Simulation summary

SrPt₂CuGa (100) (I4̄m2, tetragonal), film thickness 4.2 Å; r2SCAN; density of states within about 0.2 eV of the Fermi energy 0.407 states/eV per atom
Dy₂Pd₂Cd (P4/mbm, tetragonal); r2SCAN (remark: doubtful: the cell isn't fully relaxed); density of states within about 0.2 eV of the Fermi energy 1.471 states/eV per atom; spin polarization around the Fermi energy -62.44 %; largest local magnetic moment (spin contribution) 4.675 μ_B
AgCu₁₉ (P1̄, triclinic), lithium at the copper position (site 9 of 10), substituted fraction x = 1/38; HSE06; density of states within about 0.4 eV of the Fermi energy 0.229 states/eV per atom
Zr₄N₅ (001) (C2/m, monoclinic), film thickness 13.6 Å; rMS-RPBEl; density of states within about 0.2 eV of the Fermi energy 0.213 states/eV per atom